Calculated properties

compound & space group & system & method & result \\
\hline
orthorhombic ordered Zr0.75Ti0.25O2 & C222, no. 21 & - & DFT-PBE & volume per atom 13.8 Å3/atom \\
cubic PtInAl & F-43m, no. 216 & (110) surface plane, 11.0 Å film & DFT-PBE & surface energy per unit area 0.90 J/m2 \\